Simulation summary

When a freestanding sheet of ordered SnS₀.₅Se₀.₅ is calculated with HSE06 (remark: doubtful: the k-points may have missed a band edge, or a crossing of bands), the EA is 2.93 eV.

We ran revPBE on a freestanding sheet of zirconium nitride iodide and found that its EA is 4.26 eV.